DFT results

According to BEEF-vdW, IrRhCo₂Al₄ in P4/mmm has an E_f of -0.80 eV atom⁻¹.